Calculated properties

HSE06 hybrid DFT predicts that the Zr–Y complex (Zr_Al–Y_Al) in AlN (aluminum nitride) (charge 0, spin 1/2, about Cs symmetry, nucleus: Al with 4 N at 1.86 to 1.90 Å, 3.21 Å from the atom with the most spin, mean of 2 alike) has a Voronoi spin population of the atom of 0.007 electrons, a spin-up minus spin-down s occupation in the atom's PAW sphere of 0.002 electrons and a net p-electron spin within the atom's projector augmented-wave sphere of 0.002 electrons.
TASK predicts that an O vacancy with added 2 H near the interface of SiO2 on GaN(1-100) (0.7 Å into the amorphous SiO2 from interface 1) (remark: one site in one model; one charge is only metastable; the passivant doesn't stay bonded at the defect; includes a wider rearrangement of the stack; the same calculation in HSE06 missed its lab check) has a defect transition level (+4/+2) above E_V of GaN of -1.10 eV and a defect transition level (+3/+2) above E_V of GaN of -3.17 eV.
r²SCAN+rVV10 gives α-quartz SiO2(10-10) with 7.6 vicinal silanols per nm², after adsorbing 6.1 HF per nm² (lateral cell area of 1.31 nm²) (remark: from a provisional projection) a pre-modification mean ICOHP of the back bonds to O that survive, at surface Si that becomes bonded to 1 added F of -9.04 eV and a mean ICOHP of the intact Si–O back bonds after modification, for surface Si bonded to 1 added F of -9.20 eV.
PBEsol on HSE06 geometries predicts that the H–Ti complex (H_i–Ti_Hf) in polar orthorhombic hafnium oxide (space group Pca2_1) (charge -2, spin 1/2, about C1 symmetry, nucleus: Hf with 7 O at 2.05 to 2.22 Å, 3.4 Å from the atom with the most spin) (remark: the electron may be partly the host's own) has a Voronoi spin population of the atom of 0.005 electrons.
HSE06 hybrid DFT gives an O vacancy with added H near the interface of orthorhombic HfO2(100) on amorphous SiO2 (located 0.3 Å inside the orthorhombic HfO2 layer from interface 1) (remark: one site in one model; a metastable level; the passivant doesn't stay bonded at the defect; includes a wider rearrangement of the stack; its depth differs with its charge; this method missed its lab check) a defect charge transition energy (0/-1) above the valence band edge of orthorhombic HfO2 of 3.49 eV.
HSE06 hybrid DFT gives the Mg–Cd complex (Mg_Ga–Cd_Ga) in GaP (gallium phosphide) (charge -1, spin 1/2, about Cs symmetry, nucleus: P with 2 Ga at 2.30 to 2.31 Å, 1 Mg at 2.49 Å and 1 Cd at 2.52 Å, with the most spin) (remark: the isotropic part lacks core polarization) a ³¹P Fermi contact hyperfine constant of 64.9 MHz and a dipolar ³¹P hyperfine coupling T (A∥ = A_iso + 2T) of 131 MHz.
GGA-PBEsol gives the band of the Al-O stretch of OH bonded to Al (mixed with the skeletal bend at Ga bonded to five O; the lower in wavenumber of 2 such; one mode per cell) at the reacting site after the step O-AlMe(OiPr)* + H2O → O-Al(OH)(OiPr)* + CH4 (earlier: AlMe2(OiPr) monomer binds at O-H and loses Me as CH4) on a-InGaZnO4 (6.9 OH/nm²) (lateral cell size 1.2 nm²) (remark: not checked against measurements; one small patch, and a learned potential made the glass; the product may have lower forms; rough, from few k-points) a per-cell infrared absorption intensity summed over x and y in the surface plane of 120 km/mol.
r²SCAN+rVV10 predicts that the reaction Zn-O + CH3OH → Zn-OCH3 + H-O of one molecule with one Zn-O bond in glassy Zn2SiO4 (product configuration, at one 1.94 Å Zn–O bond chosen for a low transition state, attacked Zn bonded to 4 O, leaving O bonded to 1 Si and 2 Zn at 91° and 164° to it) (remark: a learned potential made the glass; other bonds change too; the attacked bond doesn't fully break) has a net atomic charge on the attacked Zn (Bader) of 1.39 e, a Bader charge on the leaving O atom of -1.49 e, a q_Bader(O of the molecule) of -1.20 e and a transferred-H Bader charge of 0.66 e.
GGA-PBEsol gives an isolated V adatom on Mo(100) (remark: the same calculation in r2SCAN+rVV10 missed its lab check on barriers) a lowest hopping diffusion barrier of 0.899 eV.
binary-encounter-Bethe (BEB) theory on G0W0 levels//ωB97X-D3(BJ) gives gaseous Si(OH)(OEt)3 (name: triethoxy(hydroxy)silane) (remark: not checked against measurements) a Maxwellian-averaged ionization rate coefficient at an electron temperature of 2 eV of 3.6e-16 m³/s, a Maxwellian-averaged ionization rate coefficient at an electron temperature of 3 eV of 3.7e-15 m³/s, a Maxwellian-averaged ionization rate coefficient at an electron temperature of 5 eV of 2.8e-14 m³/s and a Maxwellian-averaged ionization rate coefficient at an electron temperature of 10 eV of 1.7e-13 m³/s.
rev-vdW-DF2 gives the reaction Al(Me-amd)Cl* → AlCl* + Me-amd* on Al-terminated Ni2Al3(10-11) (Me-amd: N,N'-dimethylacetamidinate) (remark: this method missed its lab check) an E_a from the adsorbed reactant of 0.77 eV.
DD-r²SCAN gives the Pt interstitial (Pt_i) in corundum (alumina) (net magnetization 0 μB (q = +4), 1 μB (q = +3)) (remark: the same atoms are lower as another defect; an unsure charge correction; such values missed their lab check) a vertical emission energy for radiative electron capture at charge state +4 of 5.13 eV, an E_opt (vertical), electron photoionization to the conduction band from charge +3 of 8.91 eV, a photon energy of vertical emission on hole capture at charge +3, if radiative of 1.24 eV and a vertical photoionisation energy for hole release from charge state +4 of 5.02 eV.
harmonic transition-state theory on rev-vdW-DF2 predicts that the reaction HCOOH* → HCO* + OH* on Ir(111) precovered with 2.5 Me-amd per nm² (1.61 nm² cell, Me-amd: N,N'-dimethylacetamidinate) (remark: this method missed its lab check on clean surfaces' barriers) has a log10 of the forward rate constant in s⁻¹ at 200 °C of 6.2, a log10 of the forward rate constant in s⁻¹ at 300 °C of 6.9, a log10 of the forward rate constant in s⁻¹ at 400 °C of 7.4 and a common logarithm of the rate constant of the back reaction in s⁻¹ per site, at 300 °C and unit coverages of 9.6.
r²SCAN-D4/SMD//B3LYP-D4 with 12 explicit outer waters gives the reaction [TiO(OH)4]²⁻ + C7H6O3 ⇌ [Ti(C7H4O3)(OH)4]²⁻ + H2O in aqueous solution (ligand, in any protonation state: salicylate) (remark: not checked against measurements, and ωB97M-V/SMD's mean absolute error on binding constants is 2.5 log units) a log_10 K (25 °C) of 11.6.
GGA-PBEsol gives zinc blende AlN with Zn on 25% of the cation sites and Mo on 8.33% of the cation sites (stress-free, one quasi-random Al32Zn12Mo4N48 cell) (remark: not checked against measurements; an electronic state is unsure; a structure has almost no gap, so the k-mesh may be too coarse) an energy relative to the wurtzite-type (B4) structure of -27.3 meV per formula unit.
r2SCAN meta-GGA predicts that substitutional W on the Si site at the C core of the basal 90° Shockley partial dislocation in SiC (silicon carbide) (space group P6_3mc) (4H polytype, Burgers vector 1/3⟨1-100⟩, line along ⟨11-20⟩, glide plane (0001), core structure: glide set, with the single-period reconstruction, one defect per 12.3 Å of line) (remark: this method missed its lab check in Si; the clean core has a lower form, which was corrected for) has a segregation energy from the bulk (charge state +1) to the dislocation core (charge state 0), Fermi level at mid-gap, sign chosen so that positive means attraction of 2.74 eV, a dislocation binding energy of the defect with charge +2, positive if attractive of 1.44 eV, a dislocation binding energy of the defect with charge +1, positive if attractive of 1.91 eV and a dislocation binding energy of the defect with charge 0, positive if attractive of 2.78 eV.
r2SCAN meta-GGA gives a Ga atom (bonded to 4 O; 3.31 Å from the defect) at an O vacancy holding two H (charge +2; as one H on metal and a hydroxyl; the missing O was bonded to 2 Ga and 1 Zn; nearest metals Ga at 1.9 Å, Ga at 2.2 Å, Zn at 2.6 Å, Ga at 3.0 Å and Ga at 3.6 Å) in amorphous In-Ga-Zn oxide (In:Ga:Zn = 1:4:1) (remark: not checked against measurements; a learned potential made the glass; without the cell's charged background, about 0.2 eV higher per unit of positive charge; with the core hole its sign may differ) a Ga 1s binding energy shift in the initial-state approximation, relative to the Ga mean in the pristine film of 0.09 eV and an initial-state contribution to the Ga 1s binding energy shift, referenced to the same atom with no defect present of 0.22 eV.
LAK with a full core hole on r²SCAN geometries gives an O atom (neighbours Ga at 1.80 Å (which has 4 O), In at 2.07 Å (6 O), In at 2.10 Å (6 O)) in amorphous In-Ga-Zn-O (In:Ga:Zn = 10:1:1) (pristine, quenched model 6, 1 eV broadening, energies calibrated against the measured ZnO peak) (remark: such values missed their lab check; a learned potential made the glass) a photon energy at which the O K-edge absorption cross section first reaches 0.25 Mb of 532.50 eV, a center of gravity of the O K-edge absorption from 528 to 548 eV of 538.41 eV, an O K-edge NEXAFS peak position (1st of 4) of 534.4 eV, a hν at the 2nd of 4 O K-edge absorption maxima of 536.2 eV, an O K-edge XANES peak position (peak 3 of 4) of 540.5 eV and an oxygen K-edge absorption peak energy (4th of 4 peaks) of 545.3 eV.
transition-state theory on r²SCAN+rVV10 predicts that the reaction Si-C + HBr → Si-Br + H-C of one molecule with one Si-C bond in hydrogenated amorphous silicon carbide (SiC:H) with 42% H (modelled as Si40C44H60) (at one 1.88 Å bond picked as typical, with the attacked Si bonded to 4 C, and the leaving C to 2 H and 2 Si at angles of 107°, 108° and 111° to the bond) (remark: not checked against measurements; the glass is a bond-switching model; a higher saddle may lie on the way; no tunnelling or back reaction) has a pre-exponential factor including the ZPE term at 900 °C (log10 of the value in s⁻¹) of 12.1.
RPBE gives Al3Sc (scandium trialuminide) (space group Pm-3m) (L1₂, sheared along [001] on (110), normal and other shear stresses relaxed) a true shear stress τ at γ = 1.4% of 0.99 GPa, a true shear stress τ at γ = 3.5% of 2.41 GPa, a true shear stress τ at γ = 7% of 4.60 GPa, a true shear stress τ at γ = 10.5% of 6.76 GPa, a true shear stress τ at γ = 14% of 8.69 GPa and a true shear stress τ at γ = 17.5% of 10.2 GPa.
LAK on r²SCAN geometries predicts that an O atom (bonded to 2 In and 1 Ga; 2.75 Å from the defect) at an O vacancy holding one H (charge -1; as H on metal; the missing O was bonded to 3 In and 1 Ga; nearest metals In at 1.9 Å, Ga at 2.1 Å, In at 2.1 Å, In at 2.6 Å and In at 3.3 Å) in non-crystalline In-Ga oxide of metal composition In:Ga = 2:1 (remark: such values missed their lab check; a learned potential made the glass; the structure isn't a minimum in HSE06; it may ionize in a larger cell; metals trap two of the electrons, and in HSE06 such forms are almost never as stable as charge +1) has a ¹⁷O quadrupole coupling constant (C_Q) of 3.77 MHz.
harmonic transition-state theory on rev-vdW-DF2 predicts that the reaction CHN(CH)CHCHN* → CHN(C)CHCHN* + H* on Co/Si-terminated CoSi2(110) (remark: this method missed its lab check on barriers; the surface itself rearranges) has a common logarithm of the rate constant of the back reaction in s⁻¹ per site, at 300 °C and unit coverages of 7.4.
r2SCAN meta-GGA predicts that one impact of a neutral 50 eV Ar atom on silicon (111) terminated atop every surface silicon atom by hydrogen, with 5.2 hydrogen per nm² exchanged for chlorine (normal incidence, aimed 0.1 Å from the highest Si atom, on a line passing 0.10 Å from an H 1.5 Å above the top and 0.10 Å from an Si at the top, slab at 0 K, at the moment of greatest force on the projectile) (remark: not checked against measurements; one trajectory, not a mean) has a potential energy with respect to the substrate at rest and the projectile at infinite separation of 12.64 eV.
transition-state theory with Eckart tunneling on ωB97M-V//ωB97X-D3(BJ) gives the protolytic elimination of HBr from TaBr4Cl + HCl to form TaBr3Cl2 in the gas phase (remark: this method missed its lab check on rates) a log10(k_∞/cm³ molecule⁻¹ s⁻¹) at 100 °C of -16.1, a log10(k_∞/cm³ molecule⁻¹ s⁻¹) at 200 °C of -15.5, a log10(k_∞/cm³ molecule⁻¹ s⁻¹) at 300 °C of -15.0 and a log10(k_∞/cm³ molecule⁻¹ s⁻¹) at 400 °C of -14.7.
LAK on r²SCAN geometries predicts that an O atom (bonded to 1 Ga and 2 Zn; 3.62 Å from the defect) at interstitial H (charge -1; as a hydroxyl; nearest metals Zn at 2.4 Å, Zn at 2.5 Å, Ga at 2.6 Å, Ga at 2.8 Å and Zn at 3.0 Å) in non-crystalline Ga-Zn oxide of metal composition Ga:Zn = 1:1 (remark: such values missed their lab check; a learned potential made the glass; metals trap two of the electrons; includes a lasting rearrangement of the glass; the sign means little, as η is near 1) has a ¹⁷O quadrupole coupling constant (C_Q) of 4.51 MHz.
r²SCAN ΔSCF on r²SCAN+rVV10 geometries predicts that an N atom (bonded to 2 C and Si) of intact adsorbed SiH2(NEt2)2 on pristine (010) facet of Pnma NiSi (smallest lattice constant b) (0.44 nm⁻² coverage) (remark: its lab check passed, but had no case like this; the thin slab distorts; the surface is metastable, as it has a lower form) has a BE(N 1s) relative to the Fermi edge with single-line experimental calibration of 398.68 eV.
HSE06 hybrid DFT predicts that the Cd–Cd complex (Cd_Ga–Cd_Ga) in GaN (gallium nitride) (-1 charge state, S = 1/2, symmetry close to Cs) has an integrated spin density summed over all Cd sites of 0.06 electrons, an integrated spin density summed over all Ga sites of -0.02 electrons and an integrated spin density summed over all N sites of 0.96 electrons.
HSE06 on r²SCAN geometries gives an O atom (neighbours Ga at 1.87 Å (which has 4 O), Zn at 1.96 Å (4 O), In at 2.12 Å (5 O), Zn at 2.20 Å (5 O); 2.83 Å from the defect) at an O vacancy holding one H (charge +1; as H on metal; the missing O was bonded to 2 In and 1 Ga; nearest metals In at 2.1 Å, In at 2.3 Å, Ga at 2.7 Å, Zn at 3.0 Å and Ga at 3.2 Å) in amorphous In-Ga-Zn-O (In:Ga:Zn = 2:1:3) (remark: such values missed their lab check; a learned potential made the glass; includes a lasting rearrangement of the glass) a ¹⁷O quadrupole coupling constant (C_Q) of -4.23 MHz and an EFG asymmetry parameter η of 0.78.
ωB97M-V/SMD//B3LYP-D4 predicts that the aqueous cleavage of the Sc-O bond of ScCl2(H2O)-OSc(OH)2(H2O) (a cluster model of Sc2O3) by HF with H3O⁺ (3 further explicit waters, etchant at 1 mol/L, its parts already together, a path on which the metal first binds the new group) (remark: this method missed its lab check; the metal has fewer neighbors than in many solids, so may react far more easily than its film; the metal may hold too few waters; ωB97M-V's barriers on metals are below measured ones; forms with a further bridge, which can be much lower, were left out) has a free energy of activation ΔG_act (25 °C, max. rise from reactants or any prior minimum) of 44.4 kJ/mol and a log10 of the pseudo-first-order Eyring rate constant per bond in s⁻¹ at 25 °C and 1 mol/L preassociated etchant of 5.0.
r2SCAN meta-GGA predicts that Ni on Zn's site in zinc-blende ZnS (space group F-43m) (in its lowest form at each charge) (remark: not checked against measurements) has an algebraically smallest eigenvalue of P_ij, the elastic dipole tensor, in the 0 charge state (positive if the crystal expands) of -2.4 eV, an intermediate principal elastic dipole component, charge 0 (sign convention: positive = expansive) of -2.4 eV and a highest principal component of the elastic dipole tensor, P_max (charge state 0, positive for expansion of the host) of 0.6 eV.
r²SCAN ΔSCF on r²SCAN+rVV10 geometries predicts that a Cl atom (in Cl4Ta; bonded to Ta, and to 2 Ta of the surface; one of 2 alike) of the adsorbed product of the step TaCl5 → TaCl4* + Cl* on clean (110) surface of tantalum (0.81 nm⁻² coverage) (remark: its lab check passed, but had no case like this; the product may have lower forms) has a BE(Cl 2p3/2) relative to the Fermi edge with single-line experimental calibration of 199.71 eV.
r2SCAN meta-GGA predicts that Hf on Pt's site at the top of the slip by 1/6[11-2] on (111) in Pt (space group Fm-3m) has a hafnium Bader net charge at the nearest site to the fault plane of 2.00 e, a nearest-neighbour distance of Hf at the site closest to the fault plane of 2.763 Å, a hafnium Bader net charge away from the fault (bulk-like site) of 2.00 e, a d_NN(Hf) far from the fault of 2.774 Å and a ΔV_rel at a site remote from the fault plane of 3.5 Å³.